First-principles data

r²SCAN+rVV10 with HSE06 band edges gives a Mg dopant on a Na site in Na4HgP2 in R-3m (site 6c at 0 0 0.21, in the growth that favours it most) (remark: further charges may be stable) a formation energy with Fermi level in mid gap of 0.92 eV.